Relaxed structures from a DFT study of Se on As's site at the Ga core of the 30° Shockley partial in GaAs (F-43m)

They can include metastable forms and reference structures, such as a clean host or a free molecule. Learned potentials proposed many of the starting structures, and made any amorphous part.

The defect in the dipole's cell (As287Ga288Se, charge +1), relaxed in r2SCAN:
576
Lattice="21.4436 -19.6645 0.9696 20.3312 19.6645 -0.8532 0 0 16.0337" pbc="T T T"
As 12.494 9.408 -0.359
Ga 28.723 10.224 -0.288
As 17.194 6.134 -0.184
As 24.148 6.125 -0.153
Ga 19.514 6.943 -0.152
Ga 26.453 6.938 -0.206
As 19.488 9.396 -0.164
As 26.427 9.387 -0.211
Ga 14.83 10.214 -0.233
Ga 21.804 10.208 -0.158
As 14.857 12.676 -0.205
Ga 24.116 13.477 -0.151
As 21.907 2.852 -0.073
Ga 17.259 3.684 -0.118
Ga 24.207 3.676 -0.095
As 21.806 12.662 -0.122
Ga 17.19 13.488 -0.132
As 24.139 15.93 -0.075
Ga 22.019 0.402 0.045
As 17.254 15.944 -0.045
Ga 19.586 16.778 -0.019
As 12.97 -0.457 0.142
Ga 15.214 0.414 0.053
Ga 12.988 -2.918 0.288
Ga 26.848 -2.875 0.256
As 29.293 -6.941 0.407
As 31.656 -3.591 0.422
Ga 10.731 -6.306 0.469
Ga 31.624 -6.085 0.499
As 10.759 -3.897 0.476
As 8.393 -7.008 0.595
Ga 6.101 -2.902 0.72
Ga 34.023 -2.8 0.864
As 6.141 -0.428 0.86
Ga 3.903 0.442 0.967
As 41.226 -0.423 1.099
Ga 38.938 0.415 1.161
As 4.221 2.884 1.205
As 34.171 -0.361 1.282
Ga 6.582 3.685 1.268
As 6.637 6.143 1.37
Ga 34.497 3.755 1.506
As 34.53 6.194 1.535
Ga 8.982 6.927 1.558
Ga 11.328 10.25 1.619
As 11.427 2.809 1.683
As 32.197 2.998 1.679
As 13.688 6.132 1.722
Ga 29.909 6.995 1.67
As 29.893 9.433 1.691
As 9.584 -0.623 1.765
Ga 13.742 3.675 1.798
As 27.624 6.13 1.784
Ga 16.016 6.946 1.806
As 16.001 9.403 1.785
As 22.961 9.39 1.842
Ga 18.326 10.214 1.838
Ga 25.27 10.201 1.803
As 25.264 12.652 1.834
As 18.43 2.858 1.91
As 25.377 2.856 1.908
Ga 20.74 3.673 1.92
Ga 27.673 3.676 1.852
As 20.677 6.125 1.861
Ga 22.989 6.939 1.852
As 18.34 12.67 1.875
Ga 20.661 13.487 1.893
As 23.21 -0.423 2.049
As 30.061 -0.416 1.955
Ga 25.503 0.407 2.021
As 20.711 15.943 1.977
Ga 23.028 16.774 1.958
As 16.277 -0.415 2.114
Ga 11.766 0.395 2.075
Ga 18.573 0.41 2.07
As 18.732 -16.787 2.208
Ga 21.045 -15.957 2.176
As 21.04 -3.687 2.192
Ga 16.409 -2.868 2.217
Ga 23.349 -2.873 2.196
As 21.108 -13.502 2.251
Ga 16.503 -12.666 2.312
Ga 23.428 -12.686 2.262
As 16.504 -10.218 2.334
As 23.449 -10.23 2.291
Ga 18.813 -9.405 2.291
Ga 25.773 -9.42 2.335
As 18.789 -6.953 2.274
As 25.765 -6.962 2.309
Ga 21.1 -6.14 2.259
As 14.117 -3.705 2.307
As 28.046 -3.687 2.294
Ga 30.363 -2.836 2.337
Ga 14.157 -6.158 2.352
Ga 28.089 -6.146 2.384
Ga 9.558 -3.011 2.408
Ga 32.184 0.661 2.377
As 30.449 -10.26 2.486
Ga 11.878 -9.441 2.465
As 11.863 -6.999 2.495
As 32.795 -6.936 2.54
Ga 7.235 -6.202 2.614
As 7.252 -3.758 2.669
Ga 7.495 0.413 2.747
Ga 35.138 -6.152 2.758
As 35.195 -3.693 2.847
Ga 37.553 -2.888 2.939
As 2.834 -0.426 2.976
Ga 0.551 0.421 3.036
As 37.795 -0.435 3.147
Ga 35.517 0.372 3.247
As 7.797 2.826 3.261
As 35.621 2.859 3.459
Ga 10.17 3.585 3.609
As 10.164 6.071 3.595
Ga 33.382 6.994 3.56
Ga 31.085 3.854 3.689
As 31.052 6.265 3.677
Ga 12.492 6.931 3.7
As 12.494 9.406 3.651
Ga 28.738 10.223 3.716
As 14.926 2.855 3.846
As 28.843 2.864 3.839
As 17.189 6.127 3.826
Ga 26.463 6.946 3.796
As 19.489 9.395 3.844
As 26.434 9.397 3.794
Ga 14.826 10.22 3.777
As 14.847 12.683 3.807
As 21.914 2.854 3.933
Ga 17.251 3.673 3.895
Ga 24.213 3.674 3.908
As 24.158 6.126 3.852
Ga 19.51 6.94 3.858
Ga 21.806 10.211 3.85
As 21.817 12.667 3.884
Ga 17.181 13.488 3.882
Ga 24.131 13.486 3.856
As 24.182 15.945 3.93
Ga 22.055 0.405 4.044
Ga 28.907 0.388 3.976
As 17.236 15.944 3.976
Ga 19.565 16.775 3.996
As 19.764 -0.418 4.064
As 26.626 -0.424 4.056
Ga 15.057 0.411 4.088
As 22.186 -16.783 4.173
Ga 17.584 -15.96 4.231
Ga 24.515 -15.954 4.185
As 17.577 -3.69 4.218
As 24.526 -3.695 4.223
Ga 19.877 -2.869 4.187
As 12.733 -0.436 4.198
As 17.642 -13.503 4.298
As 24.585 -13.499 4.27
Ga 19.953 -12.683 4.264
Ga 26.917 -12.688 4.334
As 19.966 -10.227 4.292
Ga 22.282 -9.413 4.291
As 15.329 -6.963 4.341
As 22.264 -6.958 4.272
Ga 17.632 -6.141 4.28
Ga 24.583 -6.149 4.298
Ga 12.941 -2.885 4.3
Ga 26.839 -2.869 4.26
As 13.052 -10.238 4.437
As 26.95 -10.226 4.353
Ga 15.352 -9.41 4.351
As 29.297 -6.937 4.412
As 31.66 -3.585 4.405
Ga 29.284 -9.413 4.462
Ga 10.672 -6.142 4.487
Ga 31.627 -6.071 4.503
As 10.638 -3.663 4.5
As 8.385 -6.994 4.602
Ga 6.171 -2.903 4.722
As 6.417 -0.44 4.817
Ga 34.044 -2.842 4.854
Ga 4.091 0.415 4.939
Ga 32.258 0.652 4.862
As 41.156 -0.425 5.13
Ga 38.871 0.417 5.203
As 4.25 2.872 5.203
As 34.381 -0.428 5.273
Ga 6.597 3.675 5.262
As 6.647 6.137 5.367
Ga 34.515 3.758 5.482
As 34.538 6.196 5.542
As 32.231 2.977 5.634
Ga 8.986 6.927 5.559
Ga 11.327 10.254 5.626
As 11.385 2.786 5.715
As 13.676 6.116 5.735
Ga 29.902 7.01 5.705
As 29.891 9.445 5.712
Ga 13.722 3.651 5.816
Ga 27.664 3.688 5.822
As 27.618 6.141 5.795
Ga 16.008 6.937 5.814
As 15.997 9.396 5.791
As 22.96 9.387 5.849
Ga 18.324 10.208 5.845
Ga 25.27 10.196 5.811
As 25.259 12.645 5.848
As 30.242 -0.353 5.94
As 18.437 2.858 5.916
As 25.372 2.858 5.917
Ga 20.746 3.673 5.926
As 20.68 6.124 5.867
Ga 22.991 6.936 5.856
As 18.343 12.664 5.879
Ga 20.664 13.486 5.897
Ga 18.593 0.41 6.042
Ga 25.476 0.406 6.044
As 20.718 15.942 5.975
Ga 23.035 16.78 5.952
As 16.303 -0.42 6.061
As 23.191 -0.423 6.074
As 18.719 -16.785 6.22
Ga 21.036 -15.955 6.188
As 21.037 -3.688 6.206
Ga 16.411 -2.872 6.211
Ga 23.346 -2.873 6.205
As 21.103 -13.5 6.261
Ga 16.509 -12.663 6.317
Ga 23.423 -12.678 6.272
As 16.506 -10.215 6.347
As 23.45 -10.222 6.299
Ga 18.814 -9.404 6.303
Ga 25.776 -9.411 6.345
As 18.788 -6.952 6.289
As 25.774 -6.951 6.316
Ga 14.163 -6.161 6.346
Ga 21.099 -6.14 6.271
As 14.12 -3.709 6.285
As 28.072 -3.663 6.29
Ga 30.394 -2.787 6.319
Ga 11.626 0.384 6.272
Ga 11.879 -9.442 6.44
As 11.867 -7.002 6.436
Ga 28.101 -6.127 6.386
As 30.451 -10.26 6.492
As 32.79 -6.932 6.548
Ga 7.229 -6.215 6.632
Ga 9.524 -3.009 6.625
As 7.226 -3.775 6.715
Ga 35.131 -6.149 6.777
As 35.177 -3.689 6.877
As 2.872 -0.418 6.915
Ga 7.351 0.433 6.947
Ga 37.53 -2.877 6.959
Ga 0.583 0.421 6.993
As 37.71 -0.418 7.202
As 9.517 -0.616 7.255
Ga 35.421 0.449 7.326
As 7.759 2.853 7.289
As 35.605 2.904 7.476
Ga 10.148 3.603 7.632
As 10.154 6.083 7.607
Ga 33.376 6.999 7.564
Ga 31.084 3.74 7.662
As 31.072 6.188 7.672
Ga 12.487 6.935 7.71
As 12.493 9.41 7.659
Ga 28.724 10.226 7.728
As 28.814 2.891 7.832
As 17.195 6.135 7.833
Ga 26.454 6.94 7.806
As 26.427 9.389 7.805
Ga 14.829 10.215 7.784
As 14.855 12.677 7.811
Ga 28.984 0.449 7.891
As 14.947 2.854 7.852
As 21.911 2.853 7.944
Ga 17.259 3.684 7.898
Ga 24.213 3.674 7.915
As 24.15 6.124 7.863
Ga 19.514 6.943 7.865
As 19.489 9.396 7.853
Ga 21.805 10.208 7.858
As 21.806 12.661 7.894
Ga 17.189 13.487 7.885
Ga 24.116 13.476 7.866
As 24.139 15.93 7.941
As 26.694 -0.411 8.03
As 17.253 15.943 7.971
Ga 19.585 16.778 7.998
As 19.725 -0.415 8.083
Ga 15.214 0.415 8.07
Ga 22.025 0.402 8.062
As 22.194 -16.784 8.173
Ga 17.586 -15.955 8.246
Ga 24.523 -15.956 8.183
As 17.562 -3.685 8.229
As 24.537 -3.687 8.227
Ga 19.865 -2.866 8.196
Ga 26.853 -2.86 8.249
As 12.97 -0.456 8.159
As 17.642 -13.499 8.309
As 24.588 -13.501 8.269
Ga 19.953 -12.681 8.275
Ga 26.922 -12.698 8.335
As 19.97 -10.225 8.301
Ga 22.286 -9.41 8.3
As 22.271 -6.955 8.28
Ga 17.621 -6.138 8.291
Ga 24.59 -6.142 8.303
Ga 12.989 -2.917 8.305
As 13.031 -10.218 8.445
As 26.951 -10.233 8.359
Ga 15.341 -9.409 8.36
As 15.314 -6.958 8.352
As 29.293 -6.939 8.419
As 31.642 -3.586 8.412
Ga 29.283 -9.415 8.468
Ga 10.732 -6.305 8.486
Ga 31.621 -6.071 8.512
As 10.759 -3.896 8.493
As 8.394 -7.007 8.612
Ga 6.102 -2.902 8.737
Ga 34.001 -2.815 8.874
As 6.141 -0.428 8.877
Ga 3.904 0.442 8.984
As 41.225 -0.423 9.117
Ga 38.937 0.415 9.177
As 4.221 2.884 9.222
As 34.179 -0.372 9.291
Ga 6.582 3.686 9.285
As 6.637 6.144 9.387
Ga 34.501 3.753 9.516
As 34.53 6.193 9.549
Ga 8.982 6.928 9.575
Ga 11.326 10.254 9.637
As 11.427 2.809 9.7
As 32.194 3.01 9.68
As 13.688 6.132 9.738
Ga 29.91 7.001 9.683
As 29.893 9.438 9.709
As 9.584 -0.623 9.781
Ga 13.742 3.676 9.814
Ga 27.67 3.692 9.849
As 27.622 6.143 9.803
Ga 16.016 6.947 9.822
As 16.001 9.403 9.802
Ga 25.271 10.202 9.819
As 30.049 -0.42 9.949
As 18.431 2.858 9.926
As 25.38 2.86 9.925
Ga 20.741 3.674 9.935
As 20.678 6.125 9.877
Ga 22.989 6.939 9.867
As 22.961 9.39 9.858
Ga 18.326 10.214 9.855
As 18.341 12.67 9.892
As 25.264 12.652 9.851
Ga 20.661 13.487 9.91
Ga 25.516 0.41 10.019
As 20.711 15.943 9.994
Ga 23.028 16.773 9.975
As 16.277 -0.415 10.13
As 23.221 -0.42 10.067
Ga 11.766 0.395 10.092
Ga 18.574 0.41 10.085
As 18.732 -16.787 10.225
Ga 21.046 -15.957 10.193
As 21.044 -3.685 10.209
Ga 16.409 -2.867 10.234
Ga 23.354 -2.871 10.209
As 21.108 -13.502 10.268
Ga 16.504 -12.666 10.327
Ga 23.428 -12.685 10.279
As 23.45 -10.229 10.307
Ga 18.814 -9.404 10.308
As 18.791 -6.952 10.291
As 25.766 -6.96 10.324
Ga 21.102 -6.138 10.275
As 14.118 -3.704 10.324
As 28.046 -3.685 10.297
Ga 30.362 -2.838 10.335
Ga 32.172 0.659 10.307
As 16.505 -10.217 10.351
Ga 25.774 -9.418 10.351
Ga 14.158 -6.157 10.369
Ga 28.09 -6.144 10.394
Ga 9.558 -3.011 10.425
As 30.449 -10.258 10.502
Ga 11.879 -9.439 10.482
As 11.864 -6.997 10.512
As 32.792 -6.929 10.555
Ga 7.235 -6.202 10.631
As 7.252 -3.758 10.686
Ga 35.137 -6.152 10.775
Ga 7.495 0.413 10.763
As 35.192 -3.693 10.858
Ga 37.551 -2.889 10.955
As 2.834 -0.426 10.993
Ga 0.551 0.421 11.053
As 37.791 -0.436 11.166
Ga 35.512 0.369 11.263
As 7.797 2.826 11.277
As 35.619 2.857 11.474
Ga 10.17 3.585 11.626
As 10.164 6.071 11.612
Ga 33.386 6.995 11.574
Ga 31.101 3.863 11.7
As 31.054 6.271 11.692
Ga 12.492 6.931 11.717
As 12.495 9.407 11.667
Ga 28.737 10.224 11.734
As 17.189 6.127 11.842
Ga 26.461 6.951 11.814
As 26.433 9.4 11.813
Ga 14.827 10.22 11.794
As 14.848 12.683 11.823
Ga 28.869 0.45 11.891
As 14.926 2.855 11.862
As 21.913 2.855 11.949
As 28.845 2.903 11.856
Ga 17.251 3.673 11.911
Ga 24.21 3.678 11.92
As 24.157 6.129 11.869
Ga 19.51 6.94 11.874
As 19.489 9.395 11.86
Ga 21.807 10.211 11.867
As 21.817 12.667 11.901
Ga 17.182 13.488 11.899
Ga 24.131 13.486 11.873
As 24.183 15.945 11.947
As 17.237 15.944 11.991
Ga 19.566 16.775 12.012
As 19.764 -0.417 12.08
As 26.628 -0.423 12.081
Ga 15.056 0.411 12.104
Ga 22.055 0.406 12.057
As 22.186 -16.783 12.19
Ga 17.585 -15.961 12.247
Ga 24.515 -15.953 12.202
As 17.578 -3.69 12.235
As 24.531 -3.691 12.239
Ga 19.878 -2.868 12.202
As 12.733 -0.436 12.215
As 17.642 -13.503 12.315
As 24.585 -13.498 12.286
Ga 19.953 -12.683 12.281
As 19.967 -10.226 12.309
Ga 22.284 -9.411 12.308
As 22.267 -6.955 12.289
Ga 17.633 -6.141 12.297
Ga 24.587 -6.147 12.313
Ga 12.941 -2.885 12.317
Ga 26.847 -2.871 12.262
Ga 26.917 -12.687 12.35
As 26.951 -10.224 12.369
Ga 15.353 -9.41 12.367
As 15.329 -6.963 12.357
As 29.298 -6.935 12.427
As 31.665 -3.571 12.415
As 13.053 -10.237 12.453
Ga 29.285 -9.412 12.479
Ga 10.672 -6.142 12.504
Ga 31.627 -6.072 12.523
As 10.638 -3.663 12.517
As 8.385 -6.994 12.62
Ga 6.171 -2.903 12.739
As 6.417 -0.439 12.834
Ga 32.323 0.702 12.776
Ga 34.054 -2.85 12.872
Ga 4.092 0.415 12.955
As 41.154 -0.425 13.146
Ga 38.87 0.418 13.221
As 4.25 2.872 13.22
As 34.379 -0.436 13.303
Ga 6.598 3.675 13.278
As 6.648 6.137 13.383
Ga 34.518 3.753 13.499
As 34.535 6.192 13.558
Ga 8.987 6.926 13.576
Ga 11.328 10.251 13.643
As 11.385 2.785 13.731
As 32.223 2.977 13.658
Ga 29.904 7.007 13.724
As 29.891 9.442 13.73
Ga 13.722 3.65 13.832
Ga 27.652 3.692 13.847
As 13.676 6.114 13.751
As 27.617 6.142 13.814
Ga 16.008 6.937 13.83
As 15.997 9.396 13.807
Ga 25.269 10.197 13.829
As 18.436 2.858 13.932
As 25.364 2.862 13.935
Ga 20.744 3.674 13.942
As 20.679 6.125 13.884
Ga 22.99 6.937 13.874
As 22.96 9.388 13.866
Ga 18.325 10.208 13.862
As 25.258 12.646 13.866
As 18.344 12.664 13.896
Ga 20.664 13.486 13.913
Se 30.211 -0.357 13.958
As 20.719 15.942 13.991
Ga 23.035 16.78 13.968
As 16.302 -0.421 14.077
As 23.185 -0.424 14.09
Ga 18.591 0.41 14.057
Ga 25.464 0.415 14.06
As 18.719 -16.784 14.238
Ga 21.037 -15.954 14.205
As 21.038 -3.688 14.223
Ga 16.411 -2.873 14.227
Ga 23.347 -2.874 14.222
As 21.104 -13.499 14.278
Ga 16.507 -12.666 14.334
Ga 23.424 -12.677 14.289
As 23.452 -10.22 14.316
Ga 18.814 -9.405 14.319
As 18.788 -6.953 14.305
As 25.776 -6.947 14.334
Ga 21.099 -6.141 14.288
As 14.12 -3.709 14.302
As 28.061 -3.658 14.313
Ga 11.626 0.384 14.289
As 16.505 -10.218 14.364
Ga 25.779 -9.409 14.362
Ga 14.162 -6.162 14.362
Ga 28.107 -6.133 14.406
Ga 30.407 -2.894 14.368
As 30.451 -10.261 14.508
Ga 11.878 -9.444 14.457
As 11.866 -7.003 14.453
As 32.792 -6.934 14.565
Ga 7.229 -6.214 14.65
Ga 9.524 -3.009 14.642
As 7.226 -3.775 14.732
Ga 35.134 -6.151 14.795
As 35.181 -3.69 14.897
As 2.872 -0.418 14.931
Ga 37.534 -2.876 14.976
Ga 0.584 0.421 15.009
Ga 7.351 0.433 14.964
As 37.707 -0.416 15.218
As 9.517 -0.616 15.272
As 7.759 2.853 15.306
Ga 35.419 0.456 15.36
As 35.604 2.909 15.498
Ga 10.148 3.603 15.648
As 10.155 6.082 15.623
Ga 33.376 6.994 15.583
Ga 31.088 3.729 15.704
As 31.071 6.178 15.69
Ga 12.488 6.933 15.725
As 28.814 2.882 15.846
As 14.947 2.853 15.869
As 26.66 -0.429 16.048
Ga 28.925 0.45 16.011
As 19.721 -0.416 16.098
As 22.194 -16.783 16.189
Ga 24.524 -15.956 16.2
As 17.56 -3.686 16.245
As 24.532 -3.691 16.246
Ga 19.864 -2.867 16.213
Ga 17.586 -15.954 16.264
As 17.641 -13.498 16.327
As 24.589 -13.501 16.286
Ga 19.953 -12.681 16.292
As 19.97 -10.226 16.318
Ga 22.286 -9.411 16.318
As 22.27 -6.956 16.297
Ga 17.619 -6.139 16.307
Ga 24.589 -6.146 16.323
Ga 26.923 -12.698 16.352
As 26.951 -10.233 16.376
Ga 15.339 -9.411 16.377
As 15.313 -6.96 16.369
As 13.029 -10.222 16.462
Ga 29.284 -9.419 16.486
